individual platinum atom adsorbed on the (110) surface of copper under an equibiaxial compressive strain of 3% / transition-state theory on RPBE with r2SCAN+rVV10's prefactor (remark: not checked against measurements; the adatom is metastable, as it's lower once it enters or rearranges the surface; the prefactor is assumed, and may be tenfold off) / exchange rate per path with a surface atom at 25 °C 4.1e+09 s⁻¹ / exchange rate per path with a surface atom at 100 °C 1.4e+10 s⁻¹ / exchange rate per path with a surface atom at 250 °C 5.8e+10 s⁻¹
single Ti adatom on the Au(100) surface / transition-state theory on PBEsol with r2SCAN+rVV10's prefactor (remark: the same calculation in r2SCAN+rVV10 missed its lab check on barriers; the adatom is metastable, as it's lower once it enters or rearranges the surface; functionals disagree on its spin; the prefactor is assumed, and may be tenfold off) / exchange rate per path with a surface atom at 25 °C 6.1e+10 s⁻¹ / exchange rate per path with a surface atom at 100 °C 1.5e+11 s⁻¹
a single Mo adatom on Al(111) with Ga in a quarter of its top layer / transition-state theory on PBEsol with r2SCAN+rVV10's prefactor (remark: not checked against measurements; the adatom is metastable, as it's lower once it enters or rearranges the surface; functionals disagree on its spin; the added element's arrangement is assumed; the prefactor is assumed, and may be tenfold off; only a scale, as the barrier is under 3 kT) / exchange rate per path with a surface atom at 25 °C 1.2e+12 s⁻¹ / exchange rate per path with a surface atom at 100 °C 1.5e+12 s⁻¹ / exchange rate per path with a surface atom at 250 °C 2e+12 s⁻¹ / exchange rate per path with a surface atom at 400 °C 2.4e+12 s⁻¹